Computed values

Task: estimate the r²SCAN result for BiZn2ScO6 in R3 (T/K = 600).
Answer: κL,a 1.9 W m⁻¹ K⁻¹, lattice thermal conductivity along [010] 1.9 W m⁻¹ K⁻¹ and c-axis lattice thermal conductivity 2.0 W m⁻¹ K⁻¹

Task: estimate the r²SCAN result for SrTi(PO4)2 in C2/c (T/K = 600).
Answer: κL,a 1.3 W m⁻¹ K⁻¹, lattice thermal conductivity along [010] 2.1 W m⁻¹ K⁻¹ and c-axis lattice thermal conductivity 1.7 W m⁻¹ K⁻¹

Q: What does r2SCAN+U give for SrFeP2O7 in P21/c (T/K = 600)?
A: The κL is 1.4 W m⁻¹ K⁻¹, the lattice thermal conductivity κl in the absence of isotopic disorder is 1.4 W m⁻¹ K⁻¹, the lattice thermal conductivity κL for 100 nm grains is 1.3 W m⁻¹ K⁻¹, the lattice thermal diffusivity is 0.50 mm²/s, the isochoric heat capacity Cv is 2.80 MJ/(m³ K) and the anharmonic phonon linewidth as a percentage of phonon frequency (weighted by heat capacity) is 4.5.

Q: What does r²SCAN give for YBiO4 in P2/c (at 600 K)?
A: The κL is 2.0 W m⁻¹ K⁻¹, the lattice thermal conductivity κl in the absence of isotopic disorder is 2.0 W m⁻¹ K⁻¹, the lattice thermal conductivity κL for 100 nm grains is 1.7 W m⁻¹ K⁻¹, the lattice thermal diffusivity is 0.67 mm²/s, the isochoric heat capacity Cv is 2.96 MJ/(m³ K) and the anharmonic phonon linewidth as a percentage of phonon frequency (weighted by heat capacity) is 6.2.

Q: What does r2SCAN+rVV10 give for CuHg2GaSe4 in I-42m (T/K = 300)?
A: The κL is 1.0 W m⁻¹ K⁻¹, the lattice thermal conductivity κl in the absence of isotopic disorder is 1.0 W m⁻¹ K⁻¹, the lattice thermal conductivity κL for 100 nm grains is 0.83 W m⁻¹ K⁻¹, the lattice thermal diffusivity is 0.63 mm²/s, the isochoric heat capacity Cv is 1.59 MJ/(m³ K) and the anharmonic phonon linewidth as a percentage of phonon frequency (weighted by heat capacity) is 5.2.

Task: estimate the r²SCAN result for La2Si3O9 in P63/m (T/K = 600).
Answer: κL,a 1.8 W m⁻¹ K⁻¹, lattice thermal conductivity along [010] 1.8 W m⁻¹ K⁻¹ and c-axis lattice thermal conductivity 1.6 W m⁻¹ K⁻¹

Task: estimate the r²SCAN result for MgZrN2 in I41/amd (T/K = 300).
Answer: κL 12 W m⁻¹ K⁻¹, lattice thermal conductivity κl in the absence of isotopic disorder 12 W m⁻¹ K⁻¹, lattice thermal conductivity κL for 100 nm grains 6.3 W m⁻¹ K⁻¹, lattice thermal diffusivity 4.4 mm²/s, isochoric heat capacity Cv 2.77 MJ/(m³ K) and anharmonic phonon linewidth as a percentage of phonon frequency (weighted by heat capacity) 1.8

Q: What does r2SCAN+U give for CrO in Cccm (at 600 K)?
A: The κL is 20 W m⁻¹ K⁻¹, the lattice thermal conductivity κl in the absence of isotopic disorder is 21 W m⁻¹ K⁻¹, the lattice thermal conductivity κL for 100 nm grains is 13 W m⁻¹ K⁻¹, the lattice thermal diffusivity is 6.2 mm²/s, the isochoric heat capacity Cv is 3.28 MJ/(m³ K) and the anharmonic phonon linewidth as a percentage of phonon frequency (weighted by heat capacity) is 1.9.